DFT results

According to ωB97X-D3(BJ), the pre-reactive complex for the protonolysis reaction Mo(CH3O)Cl4 + CH3OH → Mo(CH3O)2Cl3 + HCl in the gas phase (doublet) has a d(Mo–Cl) for the bond broken by the reaction of 2.34 Å, a MBO(Mo–Cl) for the bond broken during the reaction of 0.96, a d(H–O) for the bond broken by the reaction of 0.97 Å, a MBO(H–O) for the bond broken during the reaction of 0.92, a molybdenum–oxygen distance for the bond that the reaction forms of 2.22 Å and a Mayer bond order (MBO) of the Mo–O bond created during the reaction of 0.39. According to ωB97X-D3(BJ), the gas-phase reaction MoO2Cl2 + HBr → MoO2BrCl + HCl has a length of the reacting Mo–Cl bond in the first reactant of 2.24 Å, a MBO of the reacting Mo–Cl bond in reactant 1 of 1.00, a Hirshfeld atomic charge on molybdenum in reactant 1 of 0.89 e, a H–Br interatomic distance for the bond undergoing reaction in the second reactant of 1.42 Å and a Mayer bond order of the reacting H-Br bond in the second reactant of 0.99. At the ωB97X-D3(BJ) level, the gas-phase protolysis MoOCl3 + HCOOH → MoO(HCOO)Cl2 + HCl shows a length of the reacting Mo–Cl bond in the first reactant of 2.24 Å, a MBO of the reacting Mo–Cl bond in reactant 1 of 1.09, a Hirshfeld atomic charge on molybdenum in reactant 1 of 0.76 e, a H–O interatomic distance for the bond undergoing reaction in the second reactant of 0.97 Å and a Mayer bond order of the reacting H-O bond in the second reactant of 0.95. According to ωB97X-D3(BJ), an intermediate complex in the gas-phase protolytic reaction between MoOCl3 and N2H4 forming MoO(NH2NH)Cl2 and HCl (doublet, whose only reacting bonds are the old H-N and the new Mo-N, off the path) has a d(Mo–Cl) for the bond broken by the reaction of 3.97 Å, a MBO(Mo–Cl) for the bond broken during the reaction of 0.03, a d(H–N) for the bond broken by the reaction of 1.09 Å, a MBO(H–N) for the bond broken during the reaction of 0.75, a molybdenum–nitrogen distance for the bond that the reaction forms of 2.10 Å and a Mayer bond order (MBO) of the Mo–N bond created during the reaction of 1.25. At the ωB97X-D3(BJ) level, the transition state of the gas-phase ligand exchange MoCp2Cl2 + SiH3N(CH3)2 → Mo(N(CH3)2)Cp2Cl + SiH3Cl (singlet path, step 1 of 2) shows a d(Mo–Cl) for the bond broken by the reaction of 3.22 Å, a MBO(Mo–Cl) for the bond broken during the reaction of 0.29, a d(Si–N) for the bond broken by the reaction of 1.78 Å, a MBO(Si–N) for the bond broken during the reaction of 0.91, a molybdenum–nitrogen distance for the bond that the reaction forms of 3.24 Å and a Mayer bond order (MBO) of the Mo–N bond created during the reaction of 0.13.